First-principles data

[BLYP] CdHgZn2Te4 (R3m, No. 160), zinc-site silver (AgZn) (site 2 of 2), 1/8 substitution (remark: doubtful: it includes the strain energy of another functional's geometry): substitution energy = 1.02 eV
[DFT-r2SCAN] SrRuSb2 (P4/nmm, No. 129), (100) slab, 8.7 Å slab: mean distance to the nearest neighbour = 2.829 Å, distance between the film's outermost nuclei = 7.015 Å, shortest distance between two atoms = 2.544 Å